HSE predicts that a hafnium monovacancy in hafnium silicate (HfSiO4) [I4_1/amd] (net magnetization 1 μB (q = -1), 0 μB (q = -2)) (remark: one charge is never the lowest (negative U); such values missed their lab check) has a Franck–Condon energy EFC in final charge state -1, from the ground-state geometry of initial charge state -2 of 1.08 eV, a S (q = -1, from the q = -2 geometry) of 26, an effective harmonic phonon energy of the q = -1 potential energy curve in the -1/-2 configuration coordinate diagram of 34 meV, a Franck–Condon energy EFC in final charge state -2, from the ground-state geometry of initial charge state -1 of 1.52 eV, a S (q = -2, from the q = -1 geometry) of 32 and an effective harmonic phonon energy of the q = -2 potential energy curve in the -1/-2 configuration coordinate diagram of 42 meV.
r²SCAN predicts that an O atom (bonded to 3 In; 3.81 Å from the defect) at interstitial H (charge -1; as H on metal; nearest metals In at 1.8 Å, Zn at 1.9 Å, In at 2.7 Å, Zn at 2.8 Å and Zn at 3.6 Å) in a-In–Ga–Zn–O with cation ratio In:Ga:Zn = 5:1:3 (remark: not checked against measurements; a learned potential made the glass; usually not the lowest form at this charge; without the cell's charged background, about 0.2 eV higher per unit of positive charge; with the core hole its sign may differ) has an initial-state O 1s core-level binding energy shift relative to the O average in the defect-free film of -0.47 eV and an initial-state O 1s core-level shift (CLS) from the same atom's binding energy in the pristine structure of -0.06 eV.
optB88-vdW//rev-vdW-DF2 predicts that the bond scission of adsorbed CH3CH(CH2)OH that gives CH3C(CH2)OH* and H* on ruthenium (0001) (remark: the same calculation in rev-vdW-DF2 missed its lab check) has a reaction barrier measured from the adsorbed reactant of 0.53 eV.
r2SCAN+rVV10 gives Ir/1T-PtSe2 monolayer with one upper-face Se monovacancy (one Ir atom, no substrate) (as adsorbed, bottom-side approach) (remark: this method missed its lab check) an atom height above the monolayer mid-plane of -2.84 Å.
r2SCAN+rVV10 predicts that SiMe3(NEt2) adsorbed on Si(100)-(2×1), with one OH and one H on each dimer, and every OH on the same side of the row (intact molecule, surface coverage 0.85 nm^-2) has an adsorbate charge state from Bader charge analysis (net charge, electron gain negative) of 0.07 e and a vacuum energy level shift on adsorption of -0.48 eV.
scalar-relativistic CCSD(T) predicts that an isolated neutral Ti–As atom pair (lowest state identified, atoms colliding head-on, vs. initial relative kinetic energy) (remark: not checked against measurements) has a closest-approach distance at 100 eV of 1.020 Å, a closest-approach distance at 300 eV of 0.772 Å, a closest-approach distance at 1000 eV of 0.535 Å and a closest-approach distance at 3000 eV of 0.3736 Å.
rev-vdW-DF2 predicts that single Re atom on suspended single-layer 1H-TaS2 with one V_S in the top face (at the energy maximum along the penetration reaction coordinate) has an atom height above the monolayer mid-plane of -0.99 Å, a q_Bader(Re) of 0.08 e, a m_Hirshfeld(Re) of 0.00 Bohr magnetons, a spin moment of the whole cell (N↑ − N↓) of 0 Bohr magnetons, a nearest-neighbor Re–S distance of 2.31 Å and a nearest-neighbor Re–Ta distance of 2.60 Å.
PBE0-D3(BJ)//ωB97X-D3(BJ) gives the gas-phase dissociative electron attachment e⁻ + Ir(MeCp)(cod) → Ir(cod)⁻ + MeCp (cod: 1,5-cyclooctadiene) (remark: not checked against measurements) a thermochemical threshold Eth(0 K) of 4.49 eV.
HSE06+rVV10 on r2SCAN+rVV10 geometries predicts that one Re atom on free-standing monolayer h-BN with a single B vacancy whose 3 rim atoms are replaced by O (remark: the same calculation in r2SCAN+rVV10 missed its lab check; the top is a crossing of two electronic states) has a transition-state energy for passing through the sheet, relative to an adatom on the pristine sheet of 2.07 eV.
rev-vdW-DF2 gives the reaction SiH2I2* → SiHI2* + H* on Co/Si-terminated CoSi(100) (remark: this method missed its lab check; it probably has a faster way to split; an earlier saddle may be higher) an ETS relative to the gas-phase reactant of -1.89 eV.
r²SCAN gives Ti at the Σ13 (510)[001] symmetric tilt grain boundary in bcc Mo (one solute atom per 0.76 nm²) (remark: only its sign was checked against measurements) a Rice-Wang change in cleavage work per impurity atom (negative when embrittling), impurity at its minimum-energy site on either cleaved surface of -0.11 eV and a change in work of separation per unit area (solute at its most stable site on either fracture surface) of -0.02 J m⁻².
ωB97X-D3(BJ) gives gaseous AlHF (name: fluorohydridoaluminium) a harmonic wave number ν̃ of vibration 1 of 3 in order of increasing energy of 586 cm⁻¹, a harmonic wave number ν̃ of vibration 2 of 3 in order of increasing energy of 812 cm⁻¹ and a harmonic wave number ν̃ of vibration 3 of 3 in order of increasing energy of 1822 cm⁻¹.
transition-state theory on rev-vdW-DF2 on r2SCAN+rVV10 geometries predicts that one Ne atom in amorphous Si4O5N2 (remark: not checked against measurements; a learned potential made the glass; uncertain by an order of magnitude or more; a real film may be far more permeable; in some cells the top is approximate, as no saddle converged, or the barrier is only a lower bound for its path) has a decadic logarithm of the gas permeability coefficient in mol/(m s Pa), low-concentration limit, 25 °C, median of 5 model cells of -27.4, a decadic logarithm of the gas permeability coefficient in mol/(m s Pa), low-concentration limit, 200 °C, median of 5 model cells of -22.3, a decadic logarithm of the gas permeability coefficient in mol/(m s Pa), low-concentration limit, 400 °C, median of 5 model cells of -19.7 and a decadic logarithm of the gas permeability coefficient in mol/(m s Pa), low-concentration limit, 900 °C, median of 5 model cells of -17.0.
HSE predicts that substitutional yttrium in diamond-cubic germanium (net charge -1, off-centre Y in the optimised geometry) (remark: from a small supercell, whose images affect the defect strongly) has a length of each of the 3 shortest Y–Ge contacts, counting neighbors of Y and of its unrelaxed position of 2.82 Å and a d(Y–Ge) for the 4th closest Ge atom among the neighbours of Y and of its initial site of 2.98 Å.
ωB97M-V//ωB97X-D3(BJ) gives the reactant complex of the gas-phase abstraction SnCl4 + SiH3 → SnCl3 + SiH3Cl (doublet) (remark: not checked against measurements) an enthalpy at 298 K with respect to the infinitely separated reactants of -7.8 kJ/mol.
r²SCAN gives Os on Si's site in α-quartz SiO2 [P3221] (net spin 2 μB at charge +2 and 1 μB at charge +1) (remark: the spin is unsure; such energies were too low in their lab check) a vertical emission energy for radiative electron capture at charge state +2 of 4.98 eV and a vertical photoionisation energy for hole release from charge state +2 of 1.63 eV.
LC-ωPBE-D3(BJ)/SMD//B3LYP-D4 gives H3PO4-facilitated splitting of the B(OH)F-OSi(OH)3 cluster (borosilicate glass model) at its B-O linkage by a water molecule in aqueous medium (3 additional explicit H₂O, etchant at 1 mol L⁻¹, associative reaction path) (remark: this method missed its lab check; the change with temperature is unreliable) a log10 k (Eyring, per bond, k in s⁻¹, 80 °C, 1 M etchant) of 3.4 and a log10 k (Eyring, per bond, k in s⁻¹, 160 °C, 1 M etchant) of 3.1.
GGA-PBEsol gives a random distribution of interstitial carbon in nickel monosilicide (NiSi) [Pnma] (3.1 defects per 100 lattice sites, starting position selected by DFT screening) (remark: the interstitials may not be on their most stable site) a density of 6.01 g/cm³ and a volume dilatation referred to a perfect lattice of as many sites (uncertain by no less than 0.5 percentage points) of 2.2 %.
DD-r2SCAN gives a defect pair of substitutional lithium on the gallium site and an interstitial hydrogen atom in α-gallium nitride (net magnetization 2 μB (q = +1), 1 μB (q = 0)) (remark: such values missed their lab check) an effective harmonic phonon energy of the q = +1 potential energy curve in the +1/0 configuration coordinate diagram of 34 meV, a Franck–Condon energy EFC in final charge state 0, from the ground-state geometry of initial charge state +1 of 0.72 eV, a S (q = 0, from the q = +1 geometry) of 17, an effective harmonic phonon energy of the q = 0 potential energy curve in the +1/0 configuration coordinate diagram of 37 meV and a 0 K emission peak width (FWHM) for capture of a CBM electron by the +1 charge state of 0.41 eV.
transition-state theory on r2SCAN+rVV10 predicts that the reaction O-[C10H23Si]* + MoCl5 → O-MoCl4* + [C10H23Si]Cl at a full inhibitor layer of (dimethylamino)dimethyl(octyl)silane (bound by SiMe2(nOct)(NMe2) + H* → SiC10H23* + C2H7N; 2.7 per nm²), less one molecule per cell, on amorphous Al2O3 surface with an OH density of 7.2 nm⁻² (cell footprint 1.11 nm², gas pressure set to 10 Pa) (remark: not checked against measurements; an unconfirmed saddle; energies may be too low, as the slab itself rearranged; one patch of a glass that a learned potential made; the separated products may be too high; the slab has a lower form; with estimated vibrations) has a log10 of the net rate per site in s⁻¹ at 250 °C, ignoring competing reactions of -3.9, a log10 of the net rate per site in s⁻¹ at 400 °C, ignoring competing reactions of -3.3 and a log10 of the net rate per site in s⁻¹ at 550 °C, ignoring competing reactions of -3.0.
HSE06 on r2SCAN geometries gives a hydroxyl's H at interstitial H (charge -1; with two electrons trapped on metals) in amorphous-phase Ga2O3 (remark: such values missed their lab check, which had only other elements; a learned potential made the glass; most sites include a lasting rearrangement of the glass; most sites are probably less stable than at charge +1) an absolute ²H quadrupole coupling constant C_Q, averaged over 16 sites of 0.234 MHz, a smallest absolute ²H quadrupole coupling constant C_Q among 16 sites of 0.115 MHz, a ²H C_Q magnitude (max. of 16 sites) of 0.308 MHz and a ²H NQCC (C_Q) magnitude scatter (1σ, N = 16 sites) of 0.053 MHz.
r²SCAN gives zinc replacing rhodium at the intrinsic stacking fault on the (111) plane in rhodium (Rh) [Fm-3m] (remark: this method missed its lab check) a change in fault energy per 1% of sites, estimated for a dilute random solid solution of -10.5 mJ/m².
r2SCAN+rVV10 gives brookite TiO2 with 1 Al for Ti and 1 P for Ti in 16 formula units (relaxed to zero stress, lowest-energy configuration sampled) (remark: this method missed its lab check; the rutile cell can't hold a distortion that may lower it; these methods wrongly put other TiO2 phases below rutile; the brookite cell's phonons weren't tested) a total energy with respect to the rutile phase of 4.5 meV per formula unit.
r2SCAN-D4/SMD//B3LYP-D4 predicts that the cleavage of the Zn–O bond of the Zn(OH)(H2O)2–OZn(OH)(H2O)2 cluster by HF in aqueous solution (model of In, Ga, Zn or Sn oxide, e.g. IGZO or ITO) (with 3 extra explicit water molecules and 1 M etchant, route where the new group first attaches to the metal) (remark: this method missed its lab check; the metal has fewer neighbors than in many solids, so may react far more easily than its film; the metal may hold too few waters; ωB97M-V's barriers on metals are below measured ones; forms with a further bridge, which can be much lower, were left out) has a ΔG‡ at 25 °C (maximum rise in G from the reactants or any prior minimum) of 30.3 kJ/mol and a log10 k (Eyring, per bond, k in s⁻¹, 25 °C, 1 M etchant) of 7.5.
transition-state theory on RPBE//r2SCAN+rVV10 predicts that the reaction Al (adatom) + Ge (top layer) → Al (top layer) + Ge (adatom) (an adatom's exchange into the top layer) on clean Si(001)-(2×1) with a top layer of Ge (slab model with a 2.36 nm² lateral cell) (remark: not checked against measurements) has a log₁₀ of the first-order rate constant for barrier crossing at 400 °C, in s⁻¹ of 9.1, a log₁₀ of the first-order rate constant for barrier crossing at 600 °C, in s⁻¹ of 10.0, a log₁₀ of the first-order rate constant for barrier crossing at 800 °C, in s⁻¹ of 10.5 and a log₁₀ of the first-order rate constant for barrier crossing at 1000 °C, in s⁻¹ of 10.9.
CCSD(T)//PBE0-D3(BJ) predicts that the gas-phase reaction Li(triaz) → Li + triaz (triaz: 1,3-diisopropyltriazenido) (remark: not checked against measurements; the program warned about an electronic state) has a bond-breaking enthalpy at 298 K of 399.1 kJ/mol.
ωB97M-V/SMD//B3LYP-D4 gives aqueous Si–O scission in a Si(OH)3-OSiH3 cluster used to model SiO2 (H2O as the attacking species, F⁻ as the assisting anion) (3 additional explicit H₂O, etchant at 1 mol L⁻¹, associative reaction path) (remark: this method missed its lab check) a Gibbs free energy of the reactant complex relative to the separated reactants at 25 °C of 7.1 kJ/mol, a Gibbs energy of activation for TS1 measured from the separated reactants (Si-O formation and H transfer, 25 °C) of 67.8 kJ/mol, a free energy ΔG of the reaction intermediate referenced to infinitely separated reactants (adduct, 25 °C) of 51.6 kJ/mol, a ΔG_TS2 (Si-O breaking + H transfer, T = 25 °C, relative to the free reactants) of 67.3 kJ/mol and a ΔG of the product complex vs. separated reactants (25 °C) of 17.6 kJ/mol.
r²SCAN predicts that Si-site C near the boundary between SiO2 and polar-face 4H-SiC (0.8 Å into the 4H-SiC from its (0001) silicon-face interface with SiO2 (interface 1)) (remark: one site in one model; a metastable level in HSE06; includes a wider rearrangement of the stack; its depth differs with its charge; the same calculation in HSE06 missed its lab check) has a Fermi level above the 4H-SiC VBM at which charge states +2 and +1 have equal formation energy of 0.36 eV and a Fermi level above the 4H-SiC VBM at which charge states +1 and 0 have equal formation energy of 0.00 eV.
PBE0-D3(BJ)//ωB97X-D3(BJ) predicts that the gas-phase dissociative ionization e⁻ + Ti(NMe2)(OH)3 → Ti(NMe2)(OH)2 + OH⁺ + 2 e⁻ (remark: not checked against measurements) has a thermochemical threshold Eth(0 K) of 17.41 eV.
optB86b-vdW on r2SCAN geometries predicts that Pt migration by the vacancy mechanism in ZrN [Fm-3m] (on N's site, paired with a vacancy of N, rich limits set by the pure elements or spontaneous vacancies, ignoring other compounds) (remark: the same calculation in r2SCAN missed its lab check; diffusion in real samples may be far faster) has a Q with thermal equilibrium vacancies (Zr-rich limit) of 3.46 eV and a Q with thermal equilibrium vacancies (N-rich limit) of 6.28 eV.
vdW-DF2 predicts that MoO2Cl2 adsorbed on bare Cu(100) (coverage 0.99 per nm², intact) (remark: the same calculation in r2SCAN+rVV10 missed its lab check; at best metastable, as a reacted form is lower in r2SCAN+rVV10) has an E_ads (negative for stable adsorption) of -0.85 eV.
r²SCAN gives an O atom (bonded to 4 In and 1 Zn; 3.77 Å from the defect) at interstitial H (charge +1; as a hydroxyl; nearest metals In at 2.7 Å, Ga at 2.7 Å, In at 2.7 Å, In at 2.8 Å and In at 2.9 Å) in a-In–Ga–Zn–O with cation ratio In:Ga:Zn = 4:1:1 (remark: such values missed their lab check; a learned potential made the glass) a ¹⁷O quadrupolar coupling constant C_Q of 0.75 MHz and an asymmetry parameter η of the electric field gradient tensor of 0.42.